First-principles data

According to DFT-PBEsol, PdCoOS (R3m) (+1% biaxial strain in the (11-20) plane) has a volume of 13 A^3/atom. At the DFT-PBE level, Sn₃SeTe₂ (P3̄m1, no. 164) ((0001)-plane biaxial strain: +1.2%) shows a minimum optical phonon frequency ω_min at the Γ point (imaginary modes negative) of -31.56 cm-1. According to GW (G0W0@PBE), sodium lanthanum titanate (I4̄2m, no. 121) ((100)-plane biaxial strain: +2.4%) has a computed lowest direct bandgap of 3.262 eV. At the optB86b-vdW level, MgZn3SSe2Te (Pm) shows a computed Eg of 0.6 eV.